First-principles data

Calculations on the dissociation of SiH3N(C(CH3)(NCH3))(CH3)* into Me-amd* and SiH3* on Cu(111) (Me-amd: N,N'-dimethylacetamidinate) with optB88-vdW//rev-vdW-DF2 (remark: not checked against measurements) yield a reaction energy (each species adsorbed separately) of -0.19 eV.
With r2SCAN+rVV10, we obtain for the reaction O-H* + HfCp(NMe2)3 → O-Hf(C5H5)(NMe2)2* + HNMe2 (HfCp(NMe2)3 = (cyclopentadienyl)tris(dimethylamido)hafnium) at a full inhibitor layer of acetic acid (bound by AcOH + OH* → C2H3O2* + H2O; 3.4 per nm²), less one molecule per cell, on OH-terminated amorphous SiO2 (4.1 OH nm⁻²) (1.45 nm² cell) (remark: not checked against measurements; one patch of a glass that a learned potential made; the slab has a lower form) a reaction energy (from the separated reactants to the adsorbed products) of -1.64 eV and a reaction energy (from the separated reactants to the separated products) of -1.20 eV.
Calculations on the surface reaction Al(CH3)3I(ads) + TiI3(ads) → Al(CH3)2I(ads) + Ti(CH3)I3(ads) on Al-terminated Al3Ti(110) with optB88-vdW//rev-vdW-DF2 (remark: this method puts whole depositions too far uphill; an adsorbate has partly split) yield a reaction energy (each species adsorbed separately) of -0.36 eV.
With r2SCAN+rVV10//rev-vdW-DF2, we obtain for Mo(NH2)F5* + H* → Mo(NH2)F4* + HF* on the Mo/N-terminated β-Mo2N(001) surface (remark: this method puts whole depositions too far uphill; may include the slab's own magnetism) a reaction energy (each species adsorbed separately) of -0.78 eV.
Calculations on the reaction Hf(NMe2)4 → Hf(NMe2)3* + NMe2* (dissociative adsorption) on bare GaN(10-10) (0.99 nm² cell) with HSE06-D3(BJ)//r2SCAN+rVV10 (remark: not checked against measurements; other bonds change too) yield a reaction energy (from the separated reactants to the product) of -4.55 eV.
Calculations on the formation of CH2* and C* from CH2C* on the Si-terminated (011) facet of RhSi in the MnP structure (axis convention b < a < c) with rev-vdW-DF2 (remark: not checked against measurements) yield a reaction energy (each species adsorbed separately) of 1.02 eV.
With rev-vdW-DF2, we obtain for the Al(CH2CHCH2)I2* fragmentation step giving AlI2* + CH2CHCH2* on a CoAl(110) slab with an Al/Co mixed termination (remark: this method puts whole depositions too far uphill; an adsorbate has partly split; close to its periodic image, so may depend on the cell's size; a bond is so stretched that an adsorbate may be little more than its pieces) a reaction energy (each species adsorbed separately) of -0.46 eV.
With RPBE//rev-vdW-DF2, we obtain for the surface step Ti(CH3)(ads) → Ti(ads) + CH3(ads) on TiN(100) with mixed N/Ti termination (remark: this method puts whole depositions too far uphill) a reaction energy (each species adsorbed separately) of 0.88 eV.
Calculations on the bond-breaking step that turns adsorbed SiH2F2 into adsorbed SiH2F plus fluorine adatom on Co/Si-terminated CoSi(100) with optB88-vdW//rev-vdW-DF2 (remark: not checked against measurements) yield a reaction energy (each species adsorbed separately) of 0.21 eV.
With RPBE//rev-vdW-DF2, we obtain for the reaction Ti(cyclo[CCHCHCHCH])(Cp)* → Ti(Cp)* + cyclo[CCHCHCHCH]* on Si-terminated C54-TiSi2(111) (remark: this method puts whole depositions too far uphill; the surface itself rearranges) a reaction energy (each species adsorbed separately) of -0.14 eV.
Calculations on SiCl2(CH3)2* → SiCl2CH3* + CH3* on W(110) with optB88-vdW//rev-vdW-DF2 (remark: not checked against measurements) yield a reaction energy (each species adsorbed separately) of -1.39 eV.
With r2SCAN+rVV10//rev-vdW-DF2, we obtain for AlBrCl(ads) → AlBr(ads) + Cl(ads) on Al-terminated γ-TiAl(110) (remark: this method puts whole depositions too far uphill; the slab's lower magnetic state isn't used) a reaction energy (each species adsorbed separately) of 0.29 eV.
Calculations on the reaction cyclo[CH2CH2CHCHCH]* → CpH* + H* on Al-terminated θ-CuAl2(001) with optB88-vdW//rev-vdW-DF2 (remark: not checked against measurements) yield a reaction energy (each species adsorbed separately) of 0.35 eV.
With optB88-vdW//rev-vdW-DF2, we obtain for the reaction SiOC(CH3)(CHC(CH3)(O))* → acac* + Si* on Si-terminated NiSi2(111) (acac: acetylacetonate) (remark: not checked against measurements) a reaction energy (each species adsorbed separately) of 0.23 eV.
With rev-vdW-DF2//r2SCAN+rVV10, we obtain for the reaction MoCp2H2 → C10H11Mo* + H* (by C-H scission; MoCp2H2 = bis(cyclopentadienyl)dihydridomolybdenum) on clean (0001) facet of Ru (1.01 nm² cell) (remark: not checked against measurements) a reaction energy (from the separated reactants to the adsorbed products) of -3.51 eV.
Calculations on the Cl-transfer step from adsorbed SiCl4 to the Mo(321) surface, SiCl4* → SiCl3* + Cl* with rev-vdW-DF2 (remark: not checked against measurements) yield a reaction energy (each species adsorbed separately) of -2.26 eV.
With RPBE//rev-vdW-DF2, we obtain for the reaction SiCl2SiCl3* → SiCl3* + SiCl2* on Si-terminated ZrSi2(021) (axes c < a < b) (remark: not checked against measurements) a reaction energy (each species adsorbed separately) of -0.86 eV.
Calculations on the reaction BH3(g) → BH2* + H* (dissociative adsorption; BH2 goes to the Ge atom and H to the Si atom) at the two atoms of one dimer (bare Si and bare Ge) on otherwise H-terminated Si(001)-(2×1) (2.36 nm² cell) with r2SCAN+rVV10 (remark: not checked against measurements; other bonds change too) yield a reaction energy (from the separated reactants to the product) of -2.19 eV.
Calculations on the reaction N-H* + MoCl5 → N-MoCl4* + HCl at a full inhibitor layer of 1,2-ethanedithiol (bound by ethanedithiol + NH2* → C2H5S2* + NH3; 3.4 per nm²), less one molecule per cell, on non-crystalline Si3N4 with 4.3 surface NH2 and 4.3 surface NH per square nanometer (1.16 nm² cell) with r2SCAN+rVV10 (remark: not checked against measurements; its edge-sharing tetrahedra may be unusually reactive; one patch of a glass that a learned potential made; the reference layer relaxed to a lower form; the separated products may be too high; the slab has a lower form) yield a reaction energy (from the separated reactants to the separated products) of 0.03 eV.
With rev-vdW-DF2//r2SCAN+rVV10, we obtain for the etch step (*Ge)2(*GeCl)GeCl + Cl(g) → (*Ge)2GeCl2 + *GeCl• (Cl• breaking the Ge-Ge dimer bond) on Ge(100)-(2×1), with one Cl on each dimer atom (1.28 nm² cell) (remark: not checked against measurements; without the halogen atom's spin-orbit coupling) a reaction energy (from the separated reactants to the product) of -1.74 eV.
Calculations on the bond-breaking step that turns adsorbed SiClI2 into adsorbed SiClI plus iodine adatom on Ni/Si-terminated NiSi(111) with r2SCAN+rVV10//rev-vdW-DF2 (remark: not checked against measurements; the surface itself rearranges; a bond is so stretched that an adsorbate may be little more than its pieces) yield a reaction energy (each species adsorbed separately) of -1.05 eV.
Calculations on the H-transfer step from adsorbed CH2CC(O)CCHCHC to the Ir(111) surface, CH2CC(O)CCHCHC* → CHCC(O)CCHCHC* + H* with rev-vdW-DF2 (remark: not checked against measurements) yield a reaction energy (each species adsorbed separately) of -0.17 eV.
With r2SCAN+rVV10, we obtain for the etch step CCl4(g) → CCl3 (on 2 Pd) + Cl (on 3 Pd), where the CCl3 is held only through its Cl, with no bond from its C to the surface (CCl4 breaking its C-Cl bond) on (111)-oriented palladium with a clean surface (1.05 nm² cell) (remark: not checked against measurements; a far lower form of the product probably exists; r2SCAN+rVV10's magnetism here may be an artefact) a reaction energy (from the separated reactants to the product) of -1.34 eV.
With HSE06-D3(BJ)//r2SCAN+rVV10, we obtain for the reaction O-H* + MoO2Cl2 → O-MoO2Cl* + HCl at a full inhibitor layer of butyltrihydroxysilane (bound by Si(nBu)(OH)3 + OH* → SiC4H11O3* + H2O; 3.6 per nm²), less one molecule per cell, on OH-terminated amorphous Al2O3 (7.2 OH nm⁻²) (1.11 nm² cell) (remark: not checked against measurements; one patch of a glass that a learned potential made; the separated products may be too high; the slab has a lower form) a reaction energy (from the separated reactants to the separated products) of -0.46 eV.